Computed values

DD-PBE0 on HSE06 geometries run on monoclinic zirconia (space group P2_1/c), nearest-neighbor Sr_Zr–Nb_Zr pair, charge 0, spin 1/2, about C1 symmetry, nucleus: Zr with 7 O at 2.03 to 2.25 Å, 3.12 Å from the atom with the most spin (remark: this charge is never the stable one) finished: ⁹¹Zr nuclear quadrupole coupling constant (NQCC) = -24.4 MHz, spin-up minus spin-down electron count in the atom's Voronoi cell = -0.004 electrons
HSE06 run on HfZrO4 (space group Pc), S on O's site, polar orthorhombic phase, Hf and Zr in alternate (001) planes, charge +3, spin 1/2, on the O site with 2 Hf and 1 Zr at a mean 2.11 Å, about C1 symmetry, nucleus: Zr with 7 O at 1.97 to 2.37 Å, 4.38 Å from the atom with the most spin (remark: this charge is never the stable one) finished: ⁹¹Zr nuclear quadrupole coupling constant (NQCC) = 21.5 MHz, asymmetry parameter η = 0.05, spin-up minus spin-down electron count in the atom's Voronoi cell = 0.010 electrons, site-projected net spin of s character (PAW sphere) = 0.001 electrons, Np↑ − Np↓ in the atom's PAW sphere = 0.003 electrons, d-projected spin magnetization within the atom's PAW sphere = 0.003 electrons